Calculations on an O atom (neighbours Ga at 1.82 Å (which has 4 O), Ga at 1.88 Å (4 O), In at 2.28 Å (6 O); 2.59 Å from the defect) at an O vacancy (charge 0; the missing O was bonded to 2 In and 1 Ga; nearest metals In at 1.7 Å, In at 2.1 Å, Ga at 2.4 Å, Ga at 3.1 Å and Ga at 3.4 Å) in InGaZnO4 (amorphous, quench rate = 270 K/ps) (convolved with a 1 eV broadening function, energies calibrated on the observed peak of ZnO) with r²SCAN with a full core hole (remark: such values missed their lab check; a learned potential made the glass; the structure isn't a minimum in HSE06) yield an onset of the O K-edge absorption (where the cross-section reaches 0.25 Mb) of 532.24 eV, a centroid of the O K-edge absorption (over 528 to 548 eV) of 538.31 eV, a peak energy of the O K-edge absorption (1st of 3 peaks) of 534.5 eV, a peak energy of the O K-edge absorption (2nd of 3 peaks) of 539.4 eV and a peak energy of the O K-edge absorption (3rd of 3 peaks) of 546.3 eV.